Within OFR2, ordered W<sub>0.2</sub>Mo<sub>0.8</sub> (No. 12) is found to have a near-Fermi-level density of states (DOS, window half-width ≈ 0.2 eV) of 0.597 states/eV per atom.
MgNiGe (No. 129) (at the lattice parameters of NiAlGe) was studied in r2SCAN+rVV10, where its near-Fermi-level density of states (DOS, window half-width ≈ 0.2 eV) equals 0.466 states/eV per atom.
Sc<sub>3</sub>B<sub>4</sub> (No. 71) was studied in PBEsol, where its near-Fermi-level density of states (DOS, window half-width ≈ 0.2 eV) equals 0.560 states/eV per atom, its Hill-averaged shear modulus G<sub>H</sub> equals 120.2 GPa, its E<sub>VRH</sub> equals 278.2 GPa, its Poisson's ratio (Hill) equals 0.158, its isotropic aggregate V<sub>P</sub> equals 9.036 km s⁻¹ and its shear sound speed (polycrystalline) equals 5.761 km s⁻¹.
PbCdSn2Sb4 (I-4) (+1.6% biaxial strain in the (001) plane, other dimensions held) was studied in r2SCAN, where its near-Fermi-level density of states (DOS, window half-width ≈ 0.2 eV) equals 0.298 states/eV per atom, its strain energy equals 4.755 meV per atom and its average in-plane stress (tensile positive) equals 1.218 GPa.